Calculated properties

Calculations on the reaction Pb(PMe3)2* + 2 F* → Pb vacancy + PbF2(PMe3)2(g) at a top Pb atom (originally bonded to 7 F) on beta-PbF$_{2}$ (111) (1.35 nm² cell) with ωB97M-V//r2SCAN+rVV10 (remark: not checked against measurements; a state may be metastable; crowded by its periodic images; the vacancy's form may be peculiar to r2SCAN+rVV10) yield an etch product desorption energy of 1.20 eV.
Calculations on the $\mathrm{La_{Hf}}$-$\mathrm{Si_{Hf}}$ associate in ordered Hf$_{0.5}$Zr$_{0.5}$O$_{2}$ in #7 (polar orthorhombic phase, Hf and Zr in alternate (001) planes, charge 0, spin 1/2, about C1 symmetry, nucleus: Si with 4 O at 1.66 to 1.69 Å, part of the defect, 3.0 Å from the atom with the most spin) with r2SCAN on HSE06 geometries (remark: a lower, rearranged state exists; the isotropic part lacks core polarization) yield an A$_{iso}$(²⁹Si) of 13.5 MHz and an anisotropic ²⁹Si hyperfine constant b (A∥ = a + 2b) of -0.38 MHz.
Calculations on a C atom (in C4H10Ga; bonded to 2 H, C and Ga; one of 2 alike) of the adsorbed product of the step GaEt3 → GaEt2* + Et* on clean ($\bar{1}$11) face of HfO$_{2}$ in the monoclinic phase (coverage 0.76 per nm²) with r2SCAN ΔSCF on r2SCAN+rVV10 geometries (remark: not checked against measurements; the product may have lower forms) yield a C 1s CLS relative to C bonded to 2 H, C and Ga in gas-phase TEGa of -0.46 eV, an initial-state part of the C 1s binding-energy shift relative to C bonded to 2 H, C and Ga in gaseous triethylgallium of 0.59 eV and a final-state (screening) part of the C 1s shift (relative to C bonded to 2 H, C and Ga in gaseous GaEt3) of -1.05 eV.
Calculations on the $\mathrm{N_{O}}$-$\mathrm{Y_{Al}}$ associate in corundum (Al$_{2}$O$_{3}$) (charge 0, spin 1/2, about C1 symmetry, nucleus: O with 4 Al at 1.86 to 1.97 Å, 2.62 Å from the atom with the most spin) with HSE06 yield an isotropic part of the ¹⁷O hyperfine tensor of -9.32 MHz, an A$_{dip}$(¹⁷O) (A∥ = A$_{iso}$ + 2A_dip) of -5.81 MHz, a quadrupolar coupling constant χ of oxygen-17 of 2.40 MHz, an EFG asymmetry parameter η of 0.51, a spin density integrated over the atom's Voronoi cell of 0.031 electrons and an integrated s spin density inside the atomic PAW sphere of 0.001 electrons.
With r²SCAN, we obtain for an In atom (bonded to 6 O; 3.76 Å from the defect) at an O vacancy holding one H (charge +1; as H on metal; the missing O was bonded to 1 In and 3 Zn; nearest metals Zn at 2.1 Å, Zn at 2.2 Å, Zn at 2.4 Å, In at 2.4 Å and Zn at 3.1 Å) in amorphous In-Zn-O with In:Zn = 1:5 (remark: not checked against measurements; a learned potential made the glass; without the cell's charged background, about 0.2 eV higher per unit of positive charge; with the core hole its sign may differ) an initial-state In 1s core-level binding energy shift relative to the In average in the defect-free film of 0.27 eV and an In 1s binding energy shift without final-state effects, relative to the same atom in the absence of the defect of 0.20 eV.
Calculations on an ordered monolayer of the amine C12H27N (R-NH2 → RNH2*, R = dodecyl) on bare (0001)-oriented rhenium surface (5.08 molecules per nm², 1 per cell) with optB88-vdW on rev-vdW-DF2 geometries (remark: not checked against measurements; noisy by about 0.05 eV) yield a φ (uncoated substrate) of 5.25 eV.
Calculations on a Si atom (in C3H9ClSbSiTe; bonded to 3 C and Te) of the adsorbed product of the step O-SbCl2* + Te(SiMe3)2 → O-SbCl(Te(SiMe3))* + SiMe3Cl (earlier: SbCl3 binds at O-H and loses Cl as HCl) on OH-terminated α-cristobalite SiO$_{2}$(101) bearing 4.9 single Si–OH groups per square nanometer (coverage 0.61 per nm²) with r2SCAN on r2SCAN+rVV10 geometries (remark: the product may have lower forms) yield an initial-state Bader charge of Si (no core hole) of 2.52 e.
With ωB97M-V//ωB97X-D3(BJ), we obtain for the gas-phase dissociative electron attachment e⁻ + Mg(tBu)2 → Mg(tBu)⁻ + tBu (remark: not checked against measurements) a minimum energy thermochemically required for the reaction at 0 K of 0.97 eV.
Calculations on a shorted capacitor of polar (Pca21) Hf0.5Zr0.5O2 (111) between Ir(111) electrodes (6 cation planes thick, ordered alloy, fcc Ir strained to fit the film, abrupt single-domain model, polarization counted from cubic fluorite, with 1/2 O added and 1/2 H added for each outermost cation at its top interface, polarized away from the top interface, planes counted from the interface that the polarization points away from) with r2SCAN+rVV10 (remark: not checked against measurements) yield a mean QTAIM charge of the cations in cation plane 1 of 2.65 e, a mean QTAIM charge of the cations in cation plane 2 of 2.67 e, a mean QTAIM charge of the cations in cation plane 3 of 2.67 e, a mean QTAIM charge of the cations in cation plane 4 of 2.67 e, a mean QTAIM charge of the cations in cation plane 5 of 2.67 e and a mean QTAIM charge of the cations in cation plane 6 of 2.56 e.
Calculations on Mn at the Σ9 (221)[1-10] symmetric tilt grain boundary in bcc Mo (substituting for Mo, 1.12 solute atoms per nm²) with LDA + Landauer transport (remark: the same calculation in r2SCAN missed its lab check on pure metals' clean boundaries; what a magnetic solute adds depends strongly on the functional; the functionals differ on the solute's moment; may not be converged; its magnetic state is unsure) yield an impurity-induced excess boundary resistance (resistance × area) of -0.027 fΩ m², an areal resistance of 0.803 fΩ m², a ⟨R⟩, average electron reflection probability of 50.2 % and a ballistic Landauer conductance per unit area of 0.6246 ×10¹⁵ S/m².
With optB86b-vdW on r2SCAN geometries, we obtain for the $\mathrm{Be_{i}}$ defect in NiSi in #62 (remark: not checked against measurements) a solution energy of Be relative to bulk Be of 1.03 eV.
With harmonic transition-state theory on RPBE//rev-vdW-DF2, we obtain for HCOOH* to HCO* + OH* conversion on an acac-precovered Rh(111) surface (1.9 acac per nm²) (1.57 nm² cell, acac: acetylacetonate) a log10 k$_{fwd}$ (s⁻¹) at 200 °C of 5.3, a log10 k$_{fwd}$ (s⁻¹) at 300 °C of 6.4, a log10 k$_{fwd}$ (s⁻¹) at 400 °C of 7.3 and a log10 k$_{b}$ (s⁻¹ per site, unit coverages) at 300 °C of 9.9.
With HSE06, we obtain for interstitial O near the interface of amorphous HfO2 on amorphous Al2O3 (5.8 Å into the amorphous HfO2 from interface 1, bonded to 3 Hf + 1 O at charge +2, bonded to 4 Hf at charge -2) (remark: one site in one model; a metastable level; the glass itself may hold the carrier; includes a wider rearrangement of the stack; the defect moves or rebonds away from this site; not converged with the cell's size; its depth differs with its charge; this method missed its lab check; includes rebonding) a Franck–Condon (vertical) transition level from charge -1 to -2, above E$_{v}$ of a-HfO$_{2}$ of 2.57 eV, a relaxation energy after the vertical transition from charge -1 to -2 of 1.63 eV and a total mass-weighted displacement, -1/-2 of 7.1 amu^½ Å.
Calculations on a rearranged form of amorphous Si3N4 with NH2 and NH, after adsorbing 5.2 HF per nm² (1.16 nm² cell) with HSE06//r2SCAN+rVV10 (remark: a rebuilt layer, which a real surface needn't reach; one patch of a glass that a learned potential made; the starting surface has a lower form) yield a surface-modification-induced change in vacuum level relative to the electrostatic potential at the slab center of 0.44 eV.
With LAK ΔSCF on r2SCAN geometries, we obtain for an O atom (bonded to 1 Zr at 2.12 Å, 2 W at 2.15 to 2.17 Å and 1 La at 2.53 Å; bonded to the added La; 1.5 Å outside the electrode's outer plane that the polarization points towards) at La on Zr's site (2.7 Å into the orthorhombic Hf0.5Zr0.5O2 from the electrode's outer plane that the polarization points towards) in a stack of W(001)/Hf$_{0.5}$Zr$_{0.5}$O$_{2}$ (orthorhombic)/W(001) + 6.0 O/nm² (remark: atoms' shifts narrowly missed their lab check; one small model of the interface; the stack has a lower, rebuilt form; includes a wider rearrangement of the stack; the oxide's binding energies are probably too high) an O 1s BE (vs. E$_{F}$, calibrated to one measured line) of 530.59 eV.
With r2SCAN molecular dynamics, we obtain for one impact of a neutral 25 eV Cl atom on clean (100) surface of TiN (incident along the normal, aimed at a point 0.1 Å from the highest Ti atom, on a line that passes 0.10 Å from Ti 0.2 Å below the top and 0.10 Å from N 2.2 Å below the top, slab at 0 K, depths below the host's highest atom, negative above it) (remark: one trajectory, not a mean) a ΔE$_{pot}$ at 0.7 fs of -2.80 eV, a ΔE$_{pot}$ at 5.8 fs of -3.44 eV, a ΔE$_{pot}$ at 10.9 fs of -3.55 eV, a ΔE$_{pot}$ at 16.2 fs of 4.74 eV, a ΔE$_{pot}$ at 20.3 fs of 16.46 eV and a ΔE$_{pot}$ at 31.9 fs of 7.36 eV.
With r²SCAN, we obtain for Ga on Si's site next to Sn on Si's site in diamond cubic Si in Fd-3m (in its lowest form at each charge) a lowest principal elastic dipole moment at charge 0 (positive sign: defect expands the lattice) of 3.5 eV, a median of the three elastic dipole tensor eigenvalues for the defect with charge 0 (positive when the crystal tends to expand) of 11.3 eV and an elastic dipole tensor, max. principal value (q = 0, > 0 for expansion) of 11.3 eV.
Calculations on Si–Si bond breaking in SiH$_{3}$–SiH$_{3}$ by the F⁻ ion in aqueous medium, a molecular cluster model of silicon (6 further explicit waters, etchant at 1 mol/L, an alternative to the lowest path found, direct path with no adduct) with ωB97M-V/C-PCM//B3LYP-D4 (remark: this method missed its lab check; rough, as a constrained structure stands in for a saddle) yield a Δ‡G at 25 °C (greatest increase from the reactants or any preceding local minimum) of 100.7 kJ mol⁻¹.
With rev-vdW-DF2, we obtain for the reaction WOF4(g) + SiH(CH3)3(g) → W(s) + SiF4(g) + CO(g) + H2(g) + 2 CH4(g) (remark: this method missed its lab check, putting depositions too far uphill) a reaction energy without zero-point or thermal corrections of -1.00 eV, a ΔG at 200 °C with each gas at 1 bar of -2.87 eV, a ΔG at 300 °C with each gas at 1 bar of -3.22 eV and a ΔG at 400 °C with each gas at 1 bar of -3.56 eV.
Calculations on low-density amorphous InGaZnO$_{4}$ (mass density 4.75 g/cm³) containing an Cl_i defect (Fermi level at the conduction band minimum, against ½Cl2) with HISS (remark: a learned potential made the glass; not checked against measurements) yield a standard deviation of the formation energy over sites, charge state -1 of 0.27 eV.
Calculations on a single Mn adatom at a B step (with a triangular microfacet) of Ir(111) with PBEsol (remark: the same calculation in r2SCAN+rVV10 missed its lab check on metal adatoms) yield an E$_{ad}$ at the lower side of the step edge (isolated-atom reference, negative = stable) of -5.016 eV.
With r2SCAN-D4/SMD//B3LYP-D4, we obtain for aqueous germanium–germanium bond oxidation in the Ge(GeH$_{3}$)$_{2}$(OH)–GeH$_{3}$ cluster model of Ge with ClO⁻ as the oxidant (3 further explicit waters, etchant at 1 mol/L, an alternative to the lowest path found, multistep oxidation) (remark: this method missed its lab check; rough, as a constrained structure stands in for a saddle; only the oxidant's O transfer was searched, and its Cl transfer may be much faster; ωB97M-V's barriers for Ge and SiGe are far above those from measured etch rates) a Δ‡G at 25 °C (greatest increase from the reactants or any preceding local minimum) of 56.6 kJ mol⁻¹.
With ωB97X-D3(BJ), we obtain for the encounter complex for gas-phase conversion of SiH$_{3}$F and BH$_{3}$ into SiH$_{4}$ and BH$_{2}$F by ligand exchange (singlet) an entropy relative to the separated reactants at 298 K and 1 bar of -131.7 J/(mol K), a d(Si–B) of the additional bond between the reactants of 2.13 Å, an order of the additional silicon-boron bond between the two reacting species from Mayer analysis of 0.40, a d(H–B) of the additional bond between the reactants of 1.24 Å, an order of the additional hydrogen-boron bond between the two reacting species from Mayer analysis of 0.59 and a sum of Hirshfeld charges on the atoms of the first reactant of 0.13 e.
Calculations on a wurtzite GaN (0001) film sandwiched between short-circuited NbO$_{2}$-terminated SrNbO$_{3}$(001) electrodes (8 cation planes thick, cubic perovskite SrNbO3 strained to fit the film, single domain) with r2SCAN+rVV10 (remark: not checked against measurements; an interface reacted) yield a polarisation perpendicular to the film for its central atomic structure at E = 0, relative to the h-BN-like layered phase of 134.2 μC/cm² and an out-of-plane strain at the film center relative to bulk with the same in-plane lattice parameters of -0.1 %.
Calculations on solid Fe(C8H13O3)3 (C8H13O3 has SMILES CC([O-])=CC(=O)OC(C)(C)C) (molecular crystal, space group P21/c, 4 formula units per primitive cell) with rev-vdW-DF2 yield a mean r(Fe–O) of 2.022 Å, a closest approach of carbon and hydrogen atoms in different molecules of 2.61 Å, an intermolecular d$_{min}$(H···H) of 2.05 Å and a closest approach of oxygen and hydrogen atoms in different molecules of 2.51 Å.
Calculations on (CH$_{3}$)$_{3}$CNH$_{2}$(a) → CH$_{3}$C(CH$_{2}$)(CH$_{3}$)NH$_{2}$(a) + H(a) on Ru(0001) precovered with 1.3 2,4-dimethylpentadienyl/nm² (1.59 nm² cell, dmpd: 2,4-dimethylpentadienyl) with harmonic transition-state theory on optB88-vdW//rev-vdW-DF2 (remark: the same calculation in rev-vdW-DF2 missed its lab check on clean surfaces' barriers; may be too fast, as any rise to the separated fragments isn't counted) yield a log10 k$_{fwd}$ (s⁻¹) at 200 °C of 5.0, a log10 k$_{fwd}$ (s⁻¹) at 300 °C of 6.3 and a log10 k$_{fwd}$ (s⁻¹) at 400 °C of 7.2.
Calculations on gaseous SnCl3(NSi2H6) (name: trichloro(disilylamido)tin) with binary-encounter-Bethe (BEB) theory on G0W0 levels//ωB97X-D3(BJ) (remark: not checked against measurements) yield a σ$_{ion}$ (total, electron impact, 12 eV) of 0.170 Å², a σ$_{ion}$ (total, electron impact, 15 eV) of 3.01 Å², a σ$_{ion}$ (total, electron impact, 20 eV) of 9.08 Å², a σ$_{ion}$ (total, electron impact, 30 eV) of 17.1 Å², a σ$_{ion}$ (total, electron impact, 50 eV) of 22.9 Å² and a σ$_{ion}$ (total, electron impact, 70 eV) of 23.6 Å².
Calculations on vacancy-assisted silicon migration in NbB$_{2}$ in #191 (on Nb's site, paired with a vacancy of Nb) with PBEsol on r2SCAN geometries (remark: not checked against measurements; a structure wasn't relaxed in its final electronic state; an upper bound; activation energies built on it missed their lab check) yield an in-plane migration barrier, (001) plane of 4.28 eV, an upper limit on the migration energy for diffusion in all three dimensions of 7.02 eV and an E$_{saddle}$,max (solute hops) − E$_{min}$ (solute–vacancy pair) of 0.37 eV.
Calculations on the gas-phase dissociation NbCl4(NHMe) → NbCl4 + NHMe with CCSD(T)//ωB97X-D3(BJ) (remark: not checked against measurements; some of this molecule's thresholds have a large triples correction) yield a bond dissociation energy D_0 of 2.78 eV.
Calculations on an interstitial H atom close to the interface between SiO$_{2}$ and 4H-SiC(1$\bar{1}$00) (1.8 Å into the amorphous SiO2 from interface 2, bonded to 1 O at charge +1, bonded to 1 O at charge -1) with TASK (remark: one site in one model; involves a charge that breaks a bond of the interface's own; the H stays a proton, with its electrons on the stack's own atoms; the same calculation in HSE06 missed its lab check) yield an ε(+1/0) − E$_{VBM}$, 4H-SiC of 0.17 eV and an ε(0/-1) − E$_{VBM}$, 4H-SiC of 1.05 eV.
Calculations on N on S's site next to Se on S's site in 2H-MoS2 in P63/mmc (2H polytype, at the measured lattice, charge 0, C1 symmetry, local vibrational mode: the highest of 4) with PBEsol yield a harm. freq. of 585 cm-1.
Calculations on the gas-phase addition Mo((CH3)3CN)2Cl2 + SiH4 → MoH(SiH3NC(CH3)3)((CH3)3CN)Cl2 with transition-state theory with Eckart tunneling on PW6B95-D3(BJ)//ωB97X-D3(BJ) (remark: not checked against measurements; may be far slower at low pressure) yield a log₁₀ of the second-order rate constant (cm³ molecule⁻¹ s⁻¹) in the infinite-pressure limit at 100 °C of -24.8, a log₁₀ of the second-order rate constant (cm³ molecule⁻¹ s⁻¹) in the infinite-pressure limit at 200 °C of -22.6, a log₁₀ of the second-order rate constant (cm³ molecule⁻¹ s⁻¹) in the infinite-pressure limit at 300 °C of -21.1 and a log₁₀ of the second-order rate constant (cm³ molecule⁻¹ s⁻¹) in the infinite-pressure limit at 400 °C of -20.0.